Calculated properties

| Compound | Case | Method | Remark | C_Q (e²qQ/h) of ¹⁷O [MHz] |
|---|---|---|---|---|
| amorphous InGaZnO4 of low density (5.53 g/cm³) | O atom (bonded to 1 In and 2 Ga; 3.88 Å from the defect) at interstitial H (charge -1; as a hydroxyl; nearest metals In at 2.6 Å, In at 2.7 Å, In at 2.9 Å, Ga at 3.1 Å and In at 3.3 Å) | HSE06 on r²SCAN geometries | such values missed their lab check; a learned potential made the glass; metals trap two of the electrons, and in HSE06 such forms are almost never as stable as charge +1 | 5.29 |